Calculations on SbAsTe2Se (C2/m) with r²SCAN+rVV10 yield a mass density of 6.03 g/cm^3, an E_compound − E_competing phases of 2 meV atom⁻¹ and a cohesive energy per atom of 2.84 eV atom⁻¹.

With DFT (r2SCAN), we obtain for K2CoO3 (P21/m) a mass density of 2.98 g/cm^3, an E_compound − E_competing phases of 19 meV atom⁻¹ and a cohesive energy per atom of 3.97 eV atom⁻¹.

With r²SCAN+U+rVV10, we obtain for BiCo2GaO5 (Pca21) a mass density of 6.22 g/cm^3 and an E_compound − E_competing phases of 89 meV atom⁻¹.

Calculations on SrTi3Au5 (Pmma) with DFT (r2SCAN) yield a mass density of 11.37 g/cm^3, an E_compound − E_competing phases of 57 meV atom⁻¹, a cohesive energy per atom of 4.19 eV atom⁻¹ and a density of states at the Fermi level of 0.63 per eV per atom.